Ni4As5Se3 (R3) by r²SCAN => B0 113 GPa
LuCuGe (P63/mmc), no spin by r²SCAN => B0 101 GPa
rhombohedral F₆PdPt (R3̄) by r²SCAN => B0 43 GPa
tetragonal ordered Rb₀.₅Na₀.₅LiO (P4/nmm) by r²SCAN => B0 28 GPa
orthorhombic Ga₃GeY₂ (Pmm2) by r²SCAN => B0 85 GPa
MgGa3 (Pm-3m) by GGA-PBE => B0 50 GPa
triclinic B₂Hg₂O₅ (P1̄) by r²SCAN => B0 36 GPa
hexagonal Eu₂Si₃Zn (P6/mmm) by r²SCAN => B0 68 GPa
rhombohedral Hf₂N₄ScTa₂ (R3̄m) by r²SCAN => B0 266 GPa
orthorhombic C₂CeW (Pnma) by r²SCAN => B0 221 GPa
tetragonal ordered Ba₀.₅Sr₀.₅Cu₂O₂ (I4̄m2) by r²SCAN => B0 79 GPa
TbMgPd (P-62m) by GGA-PBE => B0 71 GPa
Mg2Ti2C (P-3m1), no spin by r²SCAN => B0 84 GPa
tetragonal BaCr₂NdO₆ (P4/mmm) by GGA-PBE => B0 177 GPa
PbFCl-type calcium bromide fluoride by r2SCAN+rVV10 => B0 33 GPa
tetragonal BaCdSb₂ (I4/mmm), no spin by r²SCAN => B0 38 GPa
hexagonal AsBBa₃O₃ (P6₃/mmc) by r2SCAN+rVV10 => B0 51 GPa
spinel CdIn2O4 (Fd-3m) by r2SCAN+rVV10 => B0 152 GPa
orthorhombic Cr₂Si₆W (Fmmm) by r²SCAN => B0 217 GPa
CaAl2Se4 (Cccm) by r²SCAN => B0 38 GPa
Fe6NiPd (R-3m) by r²SCAN => B0 181 GPa
Pb2GeSiO6 (R-3) by r2SCAN+rVV10 => B0 49 GPa
tetragonal Al₂PtTe₄ (I4/m) by r²SCAN => B0 23 GPa
tetragonal CuGaS₄Zn₂ (I4̄) by r²SCAN => B0 82 GPa